First-principles data

formula	functional	remark	result
Ni2B (110)/RuAl (100) interface	r²SCAN+rVV10	-	separation work 5.09 J/m²; shortest interatomic distance across the interface 2.20 Å; Φ(Ni2B) − Φ(RuAl) 0.34 eV
Al0.375In0.625P/Cd0.625Zn0.375S heterostructure on a (110) Ge substrate	HSE06 + spin-orbit coupling	-	valence band offset ΔEv (positive if lower in Cd0.625Zn0.375S) 0.918 eV; theoretical energy gap of Al0.375In0.625P 2.075 eV; theoretical energy gap of Cd0.625Zn0.375S 2.442 eV
P42/mnm MgH2(100) on Fm-3m CaF2(110)	r²SCAN+rVV10 with HSE06 band edges	-	valence band offset ΔEv (positive if lower in CaF2) 4.07 eV; conduction band offset ΔEc (positive if lower in CaF2) -0.54 eV
HoTl (110)/TiNiSn (110) interface	r²SCAN+rVV10	-	shortest interatomic distance across the interface 2.57 Å; interface dipole (ID) -0.45 eV
IrO2 (100)/RbTbS2 (10-14) interface	r²SCAN+rVV10	-	shortest interatomic distance across the interface 2.16 Å; interface dipole (ID) 2.08 eV
FeP2 (001)/trigonal Si3N4 (10-10) interface	r²SCAN+rVV10	-	separation work 2.08 J/m²; shortest interatomic distance across the interface 1.74 Å; interface dipole (ID) 0.71 eV
Mg2La/AlGaN2 (000-1)	r²SCAN with HSE06 band edges	this method failed its lab check	n-type Schottky barrier height 2.22 eV; p-type Schottky barrier height 1.97 eV
R-3m Bi2Te3(0001) on P63/mmc WSe2(0001)	r²SCAN+rVV10	-	separation work 0.27 J/m²; shortest interatomic distance across the interface 3.61 Å; interface dipole (ID) 0.02 eV